Computed values

r2SCAN with spin–orbit coupling + Boltzmann transport with a constant mean free path predicts that klockmannite cupric selenide (cell and coordinates from the r²SCAN meta-GGA) (remark: not checked against measurements) has a transverse Lorentz-force magnetoresistance Δρ/ρ (mean over three axes, B × MFP = 100 T nm) of 2.3 %, a transverse Lorentz-force magnetoresistance Δρ/ρ (mean over three axes, B × MFP = 1000 T nm) of 74 %, an orbital Δρ_∥/ρ_0 averaged over three axes at Bℓ = 100 T·nm of 0.36 % and an orbital Δρ_∥/ρ_0 averaged over three axes at Bℓ = 1000 T·nm of 4.2 %. HSE06 predicts that P replacing Si (PSi) in sinoite (disilicon dinitride oxide) (charge -2, spin 1/2, about C1 symmetry, nucleus: Si with 1 O at 1.62 Å and 3 N at 1.71 to 1.72 Å, 2.73 Å from the atom with the most spin) (remark: this charge is never the stable one; the isotropic part lacks core polarization) has a ²⁹Si HFC A_xx (principal value of smallest magnitude) of -21.5 MHz, an intermediate-magnitude principal value of the ²⁹Si hyperfine tensor of -21.9 MHz and a largest-magnitude principal value of the ²⁹Si hyperfine tensor of -26.9 MHz. transition-state theory with Eckart tunneling on CCSD(T)//ωB97X-D3(BJ) gives the gas-phase reaction HCl + Si(CH3)(OSiH3)3 → CH4 + SiCl(OSiH3)3 (second reactant: a molecular model of a methyl; surface modeled: a low-k organosilicate) (remark: not checked against measurements) a log₁₀ of the rate coefficient in cm³ molecule⁻¹ s⁻¹ at 100 °C in the high-pressure limit of -37.8, a log₁₀ of the rate coefficient in cm³ molecule⁻¹ s⁻¹ at 200 °C in the high-pressure limit of -32.7, a log₁₀ of the rate coefficient in cm³ molecule⁻¹ s⁻¹ at 300 °C in the high-pressure limit of -29.4 and a log₁₀ of the rate coefficient in cm³ molecule⁻¹ s⁻¹ at 400 °C in the high-pressure limit of -27.0. r2SCAN predicts that C trapped at a vacancy in Pd (Fm-3m) (C next to 5 Pd, including the vacancy's formation, C taken from CH4 with release of H2) (remark: not checked against measurements; run without spin, though r2SCAN would give the crystal moments; a site further from the vacancy may bind it more) has an energy of solution ΔE_sol (ZPE not included) of 2.88 eV and a solution energy E_sol including zero-point energy of 2.32 eV. PBEsol gives a rock-salt MgO supercell with 4 of its 16 Mg atoms replaced by Be (one quasi-random cell, (001) film clamped to the lattice of VN, space group P1, pseudocubic axes a ≤ b, single domain at 0 K and fixed strain) (remark: the same calculation in r2SCAN+rVV10 missed its lab check; r2SCAN+rVV10 misses the rise in permittivity seen in real (Be,Mg)O films) a lowest principal value of the static dielectric constant κ of 8.16, a middle eigenvalue of ε_static of 9.94 and a largest principal static dielectric constant of 14.3. scalar-relativistic CCSD(T) gives a neutral V atom interacting with a neutral Cu atom in vacuum (lowest potential curve found, separated-atom asymptote set to zero) (remark: not checked against measurements; less sure, as one determinant describes the pair poorly) a potential energy of interaction with the atoms 1.1 Å apart of 45.00 eV, a potential energy of interaction with the atoms 1.2 Å apart of 27.71 eV and a potential energy of interaction with the atoms 1.3 Å apart of 17.07 eV. CCSD(T)//ωB97X-D3(BJ) predicts that the gas-phase DI channel e⁻ + HfF(OH)2 → 2e⁻ + Hf(OH)2⁺ + F (remark: not checked against measurements) has a thermodynamic energy threshold E_thr at 0 K of 13.29 eV. r2SCAN-D4//ωB97X-D3(BJ) predicts that the gas-phase abstraction Ni(tmeda)Cl2 + OH → Ni(CH3N(CH3)CH2CHN(CH3)CH3)Cl2 + H2O (tmeda: tetramethylethylenediamine) (remark: the same calculation in ωB97M-V missed its lab check on transition metals' reaction enthalpies; spin-contaminated) has a 298 K reaction enthalpy of -150.7 kJ/mol. B3LYP-D4/C-PCM predicts that the second saddle point along the path for aqueous-phase Si–N cleavage by OH⁻ in a Si(NH2)F2–NHSiH3 cluster representing silicon nitride (3 further explicit waters, etchant at 1 mol/L, associative path; at this point: H transfer) has a Si–N_LG distance (LG: leaving group) of 1.909 Å and a modulus of the imaginary frequency ω_i of 939 cm^-1. optB88-vdW//rev-vdW-DF2 predicts that H2O_ad → OH_ad + H_ad on IrSi (011) (Si-terminated, axes b < a < c) (remark: not checked against measurements) has a ΔE_rxn (species adsorbed separately) of -0.91 eV. transition-state theory on rev-vdW-DF2//r2SCAN+rVV10 gives (2,4-dimethylpentadienyl)(ethylcyclopentadienyl)ruthenium adsorbed on a full inhibitor layer of acetic acid (bound by AcOH → C2H3O2* + ½ H2; 5.6 per nm²), less one molecule per cell, on bare TiN(100) (1.78 nm² cell) (remark: not checked against measurements; with estimated vibrations) an Arrhenius E_des for intact molecular desorption at 250 °C of 0.90 eV, a log10(k_des/s⁻¹) for molecular desorption at 150 °C of 8.2, a log10(k_des/s⁻¹) for molecular desorption at 250 °C of 10.3 and a log10(k_des/s⁻¹) for molecular desorption at 350 °C of 11.6. rev-vdW-DF2 predicts that an adatom of Mo on free-standing monolayer MoS2 (2H) under 2% biaxial compression (remark: the same atoms are lower as another defect; not checked against measurements) has an E_f(q = 0), μ_Mo = μ(bcc Mo) of 5.42 eV, a formation energy of the neutral defect under Mo-rich conditions of 5.42 eV and a formation energy of the neutral defect under S-rich conditions of 8.06 eV. r2SCAN-D4//ωB97X-D3(BJ) predicts that the gas-phase dissociative electron attachment e⁻ + TaH2 → TaH⁻ + H (remark: not checked against measurements; a ground state's spin is unsure) has a thermodynamic energy threshold E_thr at 0 K of 2.14 eV. r2SCAN+rVV10 gives Pca2₁ ZrO2 with 6.25% Gd on cation sites, compensated by vacancies on 1.56% of O sites ((111) layer strained biaxially by +1%, random alloy modelled by a single Zr30Gd2O63 SQS, no domain walls, long axis as 1 and polarization direction as 3, fluorite taken as the nonpolar reference) (remark: not checked against measurements) an elastic tensor component C44 of 72 GPa, an elastic tensor component C55 of 67 GPa and an elastic tensor component C66 of 102 GPa. r2SCAN-D4/SMD//B3LYP-D4 gives the aqueous cleavage of the Zn-O bond of Zn(OH)(H2O)2-OIn(OH)2(H2O) (a cluster model of an oxide of In, Ga, Zn or Sn, such as IGZO or ITO) by H2O2 (keeping its O-O bond) (with 3 extra explicit water molecules and 1 M etchant, route where the new group first attaches to the metal) (remark: this method missed its lab check; includes the metal's uptake of water; the metal may hold too few waters; forms with a further bridge, which can be much lower, were left out) a reactant-complex free energy at 25 °C, referenced to the free reactants of -22.6 kJ/mol, a Gibbs activation energy ΔG‡ of TS1 measured from the separate reactants (2 H transfers with formation of the Zn-O bond, 25 °C) of -7.2 kJ/mol, a G_rel of the intermediate after coordination of a new non-water ligand to the metal and before bond cleavage (25 °C, reference: separated reactants) of -20.3 kJ/mol, a ΔG‡(TS2) with respect to the separated reactants for Zn–O bond scission at 25 °C of 7.4 kJ/mol and a ΔG(separated reactants → product complex) at 25 °C of -5.6 kJ/mol. r2SCAN+rVV10 gives the ligand transfer F* + Hhfac → hfac* + HF, which hands hfac to a top Zn atom (originally bonded to 4 F and 1 O) on fluorinated wurtzite ZnO(10-10), with 11.9 F per nm² (1.34 nm² cell) (remark: not checked against measurements; the surface is metastable, as it has a lower form) an adsorption energy of the reactant in the initial state, negative when bound of -0.98 eV, an energy of the separated products relative to the separated reactants of -0.37 eV, a ΔE from separated reactants to adsorbed products, prior to desorption of -0.81 eV and an E_des of the gaseous product of 0.44 eV.